{"formula": "S on N's site with added H near the interface of Si3N4 on the polar faces of GaN", "case": "3.9 Å inside GaN from interface 1, Si3N4/GaN on the (0001) Ga face", "xc": "HSE06", "remark": "one site in one model; this method missed its lab check", "Fermi level position above the GaN VBM where the stable charge state changes between +2 and 0 [eV]": 2.64}
{"formula": "HfC", "sg": "Fm-3m", "case": "chromium hopping between interstitial positions", "xc": "r2SCAN", "q_Bader(Cr) at the transition state [e]": 0.75, "m_Cr at the TS [Bohr magnetons]": 0, "relaxation volume at the saddle point [Å³]": 19.5, "d_min(Cr-C) at the TS [Å]": 1.83, "d_min(Cr-Hf) at the TS [Å]": 2.10}
{"formula": "cleavage of CH2CHCH* into CHCHCH* + H* on a δ-Ni2Si(100) slab (cell axes b < a < c) terminated by Ni and pre-covered by 15.3 Si per nm²", "case": "lateral cell area: 1.05 nm²", "xc": "harmonic transition-state theory on optB88-vdW//rev-vdW-DF2", "remark": "the same calculation in rev-vdW-DF2 missed its lab check on clean surfaces' barriers", "lg(k_rev/s⁻¹) at 300 °C, site-normalised, unit coverages": 2.0}
{"formula": "the reaction SiH2I2* → SiH2I* + I* on Si-terminated NbSi2(10-12) precovered with 7.8 CH3 per nm²", "case": "1.53 nm² cell", "xc": "harmonic transition-state theory on r2SCAN+rVV10//rev-vdW-DF2", "remark": "the same calculation in rev-vdW-DF2 missed its lab check on clean surfaces' barriers; the saddle has no imaginary mode on a rigid slab; the surface itself rearranges; the layer rearranges into a higher form than its reference, and a lower one may exist; may include a further rebuilding of the surface; any barrier to entering the layer is left out; an earlier saddle may be higher", "decadic logarithm of the reactive sticking coefficient at 300 °C in the absence of blocking by the layer": -10.2}
{"formula": "reaction Cu(iPr-amd)* → Cu(CH3CH(CH2)NC(CH3)NCH(CH3)CH3)* + H* on Al-terminated θ-CuAl2(001) precovered with 16.4 H per nm²", "case": "1.83 nm² cell, iPr-amd: N,N'-diisopropylacetamidinate", "xc": "rev-vdW-DF2", "remark": "this method missed its lab check on clean surfaces' barriers; the surface itself rearranges; the layer rearranges into a higher form than its reference, and a lower one may exist; may include a further rebuilding of the surface; any barrier to entering the layer is left out", "saddle-point energy with respect to the gaseous reactant [eV]": -2.28}
{"formula": "amorphous In-Ga-O with In:Ga = 1:5", "case": "O atom (neighbours Ga at 1.81 Å (which has 4 O), Ga at 1.84 Å (4 O), Ga at 2.04 Å (3 O); 2.94 Å from the defect) at an O vacancy (charge 0; the missing O was bonded to 4 Ga; nearest metals Ga at 1.5 Å, Ga at 2.0 Å, Ga at 2.3 Å, Ga at 2.4 Å and Ga at 3.3 Å), spectral broadening 1 eV, measured ZnO peak used as the energy calibration standard", "xc": "r2SCAN with a full core hole", "remark": "such values missed their lab check; a learned potential made the glass", "O K-edge onset energy (σ = 0.25 Mb) [eV]": 532.21, "spectral centroid Ec of the oxygen K-edge absorption in the range 528 to 548 eV [eV]": 538.70, "position of the 1st of 3 absorption peaks at the O K edge [eV]": 535.4, "O K-edge XAS peak position (peak 2 of 3) [eV]": 538.8, "energy of the 3rd of 3 peaks in the O K-edge XAS spectrum [eV]": 546.4}
{"formula": "W(C2H4)Cl5 adsorbed on the W (110) facet", "xc": "rev-vdW-DF2", "remark": "some starts fell apart, so it may be short-lived", "closest Cl(ads)–W(surf) contact [Å]": 2.50, "maximum W–C bond distance in the adsorbate [Å]": 2.17, "C-C bond length of the adsorbed species [Å]": 1.44, "maximum W–Cl bond distance in the adsorbate [Å]": 2.80}
{"formula": "zinc-blende GaSb", "case": "antimony vacancy, spin-polarized, total moment 1 μB at charge state 0 and 0 μB at charge state -1", "xc": "HSE06", "remark": "one charge is never the lowest (negative U); the same atoms are lower as another defect; such values missed their lab check", "reorganization energy in charge state -1, from the optimized geometry of charge state 0 [eV]": 0.44}
{"formula": "hydroxylated m-HfO2(-111) with 2.3 terminal OH, 2.3 bridging OH and 2.3 H2O per nm²", "case": "C atom (in C8H24N4Ta; bonded to 3 H and N; one of 8 alike) of the adsorbed product of the step O-H* + Ta(NMe2)5 → O-Ta(NMe2)4* + HNMe2, adsorbed at a surface density of 0.76 × 10¹⁴ per cm²", "xc": "r2SCAN+rVV10", "remark": "the product may have lower forms", "smallest bonded C–H distance [Å]": 1.09, "maximum C–H bond length [Å]": 1.10, "r(C-N) [Å]": 1.47, "vertical position with respect to the top non-H surface atom prior to adsorption [Å]": 1.6}
{"formula": "initially bare Al(100), then modified (added F: 3.1 per nm²)", "case": "recoil ejection of AlF from the surface, kick along the outward normal to the group AlF as a whole, which has 3 Al-F bonds to the surface and whose Al lies 1.62 Å below the highest atom, 1.27 nm² cell at 0 K", "xc": "r2SCAN", "remark": "this method missed its lab check on differences between elements' cohesive energies", "energy to remove a neutral AlF fragment to infinity without any relaxation [eV]": 5.97}
{"formula": "diamond cubic Si", "sg": "Fd-3m", "case": "complex formed by substitutional aluminum and substitutional gold, charge 0, spin 1, about C3v symmetry, nucleus: Si with 4 Si at 2.36 to 2.37 Å, 5.78 Å from the atom with the most spin, mean of 3 alike", "xc": "PBEsol on HSE06 geometries", "remark": "the ground state is unsure", "Voronoi spin population of the atom [electrons]": 0.019}
{"formula": "COOH adsorbed on Al-terminated D023-ZrAl3(110)", "xc": "rev-vdW-DF2", "remark": "this method missed its lab check", "formation energy relative to H2O(g), CH4(g) and H2(g) [eV]": 0.82}
{"formula": "Al2O3 on InGaZn4O7 (both amorphous)", "case": "O vacancy with added S (charge +6; 0.9 Å into the amorphous Al2O3 from the interface; nearest its centre are S at 0.0 Å, O at 1.5 Å and O at 1.5 Å) in a stack", "xc": "PBEsol on HSE06 geometries", "remark": "atoms' shifts narrowly missed their lab check; one small model of the interface; includes a wider rearrangement of the stack; an unsure alignment; atoms move off their sites; the passivant doesn't stay bonded at the defect", "change in initial-state O 1s binding energy caused by the defect at one atom 3.5 Å from its centre [eV]": 1.36, "change in initial-state Zn 2p binding energy caused by the defect at one atom 3.5 Å from its centre [eV]": 0.83, "change in initial-state Ga 2p binding energy caused by the defect at one atom 3.6 Å from its centre [eV]": 0.69, "change in initial-state O 1s binding energy caused by the defect at one atom 3.6 Å from its centre [eV]": 1.34}
{"formula": "substitutional hafnium (Hf_Al) near the interface in an amorphous HfO2-on-Al2O3 stack, both layers amorphous", "case": "d = 2.1 Å from interface 1 into a-Al2O3, local coordination 5 × O", "xc": "r2SCAN", "remark": "one site in one model; shallow levels aren't counted", "stable charge state across the a-HfO2 band gap [e]": 1}
{"formula": "5-fold site on the GaF3(01-12) surface", "case": "reaction Ga* + 3 F* + Hdmae(g) → Ga vacancy + GaF2(dmae)(g) + HF(g) (dmae = 2-dimethylaminoethoxide) at a top Ga atom (originally bonded to 5 F), A = 2.01 nm² per surface cell", "xc": "rev-vdW-DF2//r2SCAN+rVV10", "remark": "r2SCAN+rVV10 missed its lab check on which materials etch", "energy of the overall reaction per atom removed [eV]": 2.78}
{"formula": "ZrO2:La (Pca2₁, 6.25% cation-site substitution, 1.56% of O sites vacant for charge balance)", "case": "film constrained in plane to the (001) net of the polar phase, biaxially strained by +3%, own lowest-energy orientation, alloy modeled by one Zr30La2O63 SQS", "xc": "r2SCAN+rVV10", "cell volume normalised by the number of cation sites [Å³]": 35.76, "average biaxial film stress σf (compressive negative) [GPa]": 7.4}
{"formula": "amorphous SiO2 surface with a free OH density of 1.4 nm⁻²", "case": "one impact of a neutral 5 eV F atom, projectile launched perpendicular to the surface, aimed to miss oxygen 0.6 Å deep by 0.34 Å and silicon 1.2 Å deep by 1.46 Å, 0 K substrate, depths taken from the highest host atom, negative above it", "xc": "r2SCAN molecular dynamics", "remark": "the total energy wasn't well conserved; one trajectory, not a mean; a learned potential made the glass", "increase in potential energy at t = 87.7 fs [eV]": 1.46, "increase in potential energy at t = 120.3 fs [eV]": 1.49, "increase in potential energy at t = 160.6 fs [eV]": 1.04, "increase in potential energy at t = 199.6 fs [eV]": 0.43}
{"formula": "periodic bulk crystal of Y2O3", "sg": "Ia-3", "case": "etch reaction 1/2 Y2O3(s) + 3 CF3COOH(g) → Y(CF3COO)3(g) + 1.5 H2O(g)", "xc": "rev-vdW-DF2//r2SCAN+rVV10", "remark": "only r2SCAN+rVV10 has a lab check's verdict", "energy of the overall reaction per atom removed [eV]": 0.39}
{"formula": "an O vacancy holding one H in amorphous In-Ga-Mg oxide (In:Ga:Mg = 1:1:1)", "case": "Fermi level at the conduction band minimum, against ½O2 and ½H2", "xc": "HISS", "remark": "a learned potential made the glass; not checked against measurements; some of its traps are shallow in r2SCAN, and may ionise in a larger cell", "formation energy spread (1σ) over sites at charge -1 [eV]": 0.65}
{"formula": "[AsO(C6H4O2)]⁻ in aqueous solution", "case": "trigonal pyramidal, singlet, ligand bound by 2 phenolic O; ligand, in any protonation state: catecholate", "xc": "B3LYP-D4/C-PCM with no outer waters", "bond distance between As and the ligand's phenolic O [Å]": 1.934, "bond distance between arsenic and the oxo oxygen [Å]": 1.681}
{"formula": "Ta", "sg": "Im-3m", "case": "iron hopping between interstitial positions", "xc": "PBEsol on r2SCAN geometries", "remark": "not checked against measurements", "transition-state solution energy of Fe, highest saddle, vs. elemental bulk Fe [eV]": 2.92}
{"formula": "layered hexagonal (held flat) AlN with Mg on 25% of the cation sites and Hf on 25% of the cation sites, with the dopants filling adjacent basal planes in turn", "case": "Al24Mg12Hf12N48 supercell, zero stress", "xc": "HSE06 on r2SCAN+rVV10 geometries", "remark": "this method missed its lab check", "computed band gap (counting any defect levels) [eV]": 3.16}
{"formula": "baddeleyite (ZrO2)", "case": "bismuth substituting for zirconium, spin-polarized, total moment 0 μB at charge state +1 and 1 μB at charge state 0", "xc": "HSE06 + one-dimensional multiphonon theory", "remark": "one charge is never the lowest (negative U); from an extrapolated curve; other routes probably dominate; such values missed their lab check badly, and real capture can be far faster", "direct multiphonon-emission cross section for conduction-band electron capture at room temperature, q = +1 [cm²]": 4.8e-21, "direct multiphonon-emission cross section for conduction-band electron capture at 150 K, q = +1 [cm²]": 2.2e-21, "direct multiphonon-emission cross section for conduction-band electron capture at 450 K, q = +1 [cm²]": 2.4e-20, "electron capture coefficient Cn at room temperature by direct multiphonon capture, initial charge state +1 [cm³/s]": 3.2e-14, "thermal activation energy of σn near 300 K, electron capture at q = +1 [eV]": 0.08}
{"formula": "Sb/Ti(0001) (single adatom, B step, triangular microfacet)", "xc": "transition-state theory on PBEsol", "remark": "the same calculation in r2SCAN+rVV10 missed its lab check on barriers", "rate constant k(25 °C) per path for hops along the step's lower edge [s⁻¹]": 1.2e+09, "rate constant k(100 °C) per path for hops along the step's lower edge [s⁻¹]": 5.6e+09, "rate constant k(250 °C) per path for hops along the step's lower edge [s⁻¹]": 3.2e+10, "rate constant k(400 °C) per path for hops along the step's lower edge [s⁻¹]": 8.3e+10}
{"formula": "Ge(111), with one H on each top Ge atom", "case": "etch step (*Ge)SiF3 + HF(g) + H2O(g) → *GeH + H2O(g) + SiF4(g) (HF breaking the last Si-Ge back bond, with H2O as the proton's relay), 1.25 nm² cell", "xc": "HSE06-D3(BJ)//r2SCAN+rVV10 with a ωB97M-V cluster correction", "remark": "not checked against measurements; other bonds change too", "E_rxn (non-interacting products minus non-interacting reactants) [eV]": -1.04, "reaction energy from separated reactants to adsorbed products [eV]": -1.49, "desorption energy E_des of both gas-phase products [eV]": 0.45}
{"formula": "RuAl", "sg": "Pm-3m", "case": "Br trapped at a vacancy of Ru, Br next to 8 Al and 6 Ru, including the vacancy's formation, Br taken from Br2 gas, removed Ru referred to the pure element", "xc": "RPBE on rescaled r2SCAN geometries", "remark": "not checked against measurements", "dissolution energy neglecting zero-point vibrations [eV]": 3.65, "energy of solution corrected for zero-point vibrations using r2SCAN frequencies [eV]": 3.65}
{"formula": "TaSi2", "sg": "P6222", "case": "chromium substituting for tantalum", "xc": "r2SCAN", "partial charge on chromium from Bader analysis [e]": 0.62, "atomic magnetic moment of chromium [Bohr magnetons]": 1.53, "V_rel [Å³]": -5.8, "minimum Cr-Si distance [Å]": 2.54, "minimum Cr-Ta distance [Å]": 3.24}
{"formula": "amorphous Ga-Zn-O with Ga:Zn = 1:5", "case": "O atom (bonded to 1 Ga and 2 Zn; 2.85 Å from the defect) at an O vacancy (charge +2; the missing O was bonded to 4 Zn; nearest metals Zn at 2.1 Å, Zn at 2.4 Å, Zn at 2.6 Å, Zn at 3.0 Å and Ga at 3.2 Å)", "xc": "r2SCAN", "remark": "such values missed their lab check; a learned potential made the glass; includes a lasting rearrangement of the glass", "NQCC C_Q for ¹⁷O [MHz]": 5.51, "electric field gradient asymmetry parameter": 0.23}
{"formula": "reaction Ni(iPr-dad)2* → Ni(CH3CH(CH3)NCHCHNC(CH3)CH3)(iPr-dad)* + H* on Ni/Si-terminated NiSi(111) precovered with 0.6 iPr-dad per nm²", "case": "1.54 nm² cell, iPr-dad: 1,4-diisopropyl-1,4-diazabutadiene", "xc": "harmonic transition-state theory on r2SCAN+rVV10//rev-vdW-DF2", "remark": "the same calculation in rev-vdW-DF2 missed its lab check on clean surfaces' barriers; any barrier to entering the layer is left out; may be too fast, as any rise to the separated fragments isn't counted", "decadic logarithm of the reactive sticking coefficient at 300 °C in the absence of blocking by the layer": -1.2}
{"formula": "GaN(0001), with NH2 on three in four of the top Ga atoms and NH3 on the rest", "case": "C atom (in CHO2, which has no bond to the surface; bonded to H and 2 O) of reacted HCOOH (split into CHO2 (with no bond to the surface) and H (on N)), coverage 0.95 per nm²", "xc": "HSE06 ΔSCF on r2SCAN+rVV10 geometries", "remark": "not checked against measurements; the slab has an unscreened polarization field; other products may be lower; less sure, as electrons probably drifted into a level that the hole pulls down", "ΔBE(C 1s) vs. C bonded to H and 2 O in HCOOH(g) [eV]": -4.07}
{"formula": "alpha-Al2O3", "sg": "R-3c", "case": "complex formed by carbon substituting for aluminum and calcium substituting for aluminum, q = 0", "xc": "r2SCAN", "net atomic charge from Bader analysis for one Al atom 3.8 Å from the center of the defect [e]": 2.52}
{"formula": "TaN", "sg": "P-6m2", "case": "rhenium hopping between interstitial positions", "xc": "optB86b-vdW on r2SCAN geometries", "remark": "not checked against measurements", "migration energy in the (001) plane [eV]": 1.23, "3D migration barrier [eV]": 2.89, "transition-state solution energy of Re, highest saddle, vs. elemental bulk Re [eV]": 14.77}